Calculated properties

SrFe2HfO6 [R32] / DFT-PBE / magnetization M 0.61 μ_B/atom
Ga3As2Sb [P3m1], +2% biaxial strain in the (0001) plane, other dimensions held / PBEsol+D3(BJ) / computed band gap E_g 0.00 eV
InS, sheet / DFT (LDA) (remark: without LO-TO splitting) / top zone-centre optical mode 300 cm^-1
Sn₂Ge₃Si₃ [Cm], +1% uniaxial strain along [100] / vdW-DF2 / DOS near E_F (about ±0.2 eV) 0.071 states/eV per atom / E(ε) − E(0) 0.833 meV per atom / σ_uniaxial (tensile > 0) 0.914 GPa
NbSSe [P-6m2] / GFN1-xTB (tight binding) / volume per atom 16.6 Å^3/atom
In₅P₃As₂ [R3m] / DFT-PBE (remark: without LO-TO splitting) / top zone-centre optical mode 310 cm^-1
Re₂RuPtSi₂ (rhenium ruthenium platinum silicide) [Pmn2₁], +1.6% biaxial strain in the (010) plane / vdW-DF-C09 / computed band gap E_g 0.00 eV
MgZnTe₂ (magnesium zinc telluride) [P3m1] / DFT-PBEsol / m_e* 0.12 m_e